crystal & functional & remark & result \\
\hline
diffusion of the pair of substitutional Ti and a vacancy on Si sites along the (112)[1-10] symmetric tilt grain boundary in C11b MoSi2 & r2SCAN & not checked against measurements & migration energy barrier in the [1-10] direction 2.62 eV; migration energy barrier in the [11-1] direction 4.18 eV; lowest-direction migration energy relative to bulk 1.51 eV; migration barrier in the easiest direction minus the bulk's, plus the segregation energy -0.67 eV \\
diffusion of the pair of substitutional C and a vacancy on Si sites along the Σ11 (113)[1-10] symmetric tilt grain boundary in fluorite NiSi2 & RPBE & not checked against measurements; the defect's lowest form includes an antisite, and might come apart & migration energy barrier in the [1-10] direction 2.00 eV; migration energy barrier in the [33-2] direction 3.07 eV; lowest-direction migration energy relative to bulk 0.67 eV; migration barrier in the easiest direction minus the bulk's, plus the segregation energy -1.16 eV \\
grain-boundary diffusion of interstitial B along the Σ5 (310)[001] STGB of CsCl-type RuAl & r2SCAN & not checked against measurements & migration energy barrier in the [001] direction 0.34 eV; migration energy barrier in the [1-30] direction 2.52 eV; lowest-direction migration energy relative to bulk -1.04 eV; migration barrier in the easiest direction minus the bulk's, plus the segregation energy -2.38 eV \\
diffusion of the pair of substitutional As and a vacancy on Si sites along the (112)[1-10] symmetric tilt grain boundary in C11b WSi2 & r2SCAN & not checked against measurements & migration energy barrier in the [1-10] direction 2.02 eV; migration energy barrier in the [11-1] direction 2.82 eV; lowest-direction migration energy relative to bulk 1.02 eV; migration barrier in the easiest direction minus the bulk's, plus the segregation energy -0.81 eV \\